DFT results

At the r2SCAN meta-GGA level, Zr4Si2CN (P-3m1, no. 164) ((0001) in-plane biaxial strain of -1.5%) shows a unit cell dimension a of 3.244 Å, a c lattice constant of 13.66 Å, a ρ_calc of 5.962 g cm⁻³, an average distance from each atom to its closest neighbor of 2.415 Å, a shortest Zr nearest-neighbour distance of 2.272 Å and a longest Zr bond length in the first coordination shell of 2.287 Å.